Computed values

compound, system, method, remark, result
α-cristobalite SiO2(101) with 4.9 single silanols per nm², "reaction O-Mn(C5H5)* + H2O + H2O → O-Mn(OH)* + CpH + H2O (co-reactant's ligand exchange; following O-H* + MnCp2 → O-Mn(C5H5)* + CpH; the grafted Mn is bonded to one O and one OH of the surface), 1.63 nm² cell", RPBE//r2SCAN+rVV10, r2SCAN+rVV10 missed its lab check on barriers; a higher saddle may lie on the way; a second program differs on some of this step's energies; the reference surface isn't in its lowest form; the reference surface relaxed to a lower form, "activation barrier (from the adsorbed state) 0.90 eV; transition-state energy (relative to the separated reactants) 0.13 eV; reverse barrier (from the adsorbed products) 0.66 eV; overall barrier (largest rise from any state to a later one, desorption included) 0.90 eV"
H-terminated Si(100)-(2×1) (one H per dimer atom), "etch step (*Si)2SiBr2 → the surface without it + SiBr2(g) (SiBr2 leaving; once the site has reacted with 1 HBr), cell area 1.18 nm²", r2SCAN+rVV10, this method missed its lab check on barriers; a lower path may exist; the products lie above the transition state; the saddle covers only part of the step, "activation barrier 2.34 eV; overall barrier (largest rise from any state to a later one, desorption included) 3.39 eV"
Ge(100)-(2×1) surface with one OH and one H per dimer (all OH on the same side of the dimer row), "etch step (*Ge)2(*GeH)Ge(OH) + HF(g) → (*Ge)2(*GeH)GeF + H2O(g) (HF replacing OH), at the Ge initially bonded to O at 1.80 Å and to Ge at 2.44, 2.45 and 2.52 Å, breaking its 1.80 Å bond, 1.28 nm² cell", r2SCAN+rVV10, this method missed its lab check on barriers, "activation barrier (from the adsorbed state) 0.54 eV; transition-state energy (relative to the separated reactants) -0.28 eV; reverse barrier (from the adsorbed products) 0.60 eV; overall barrier (largest rise from any state to a later one, desorption included) 0.60 eV"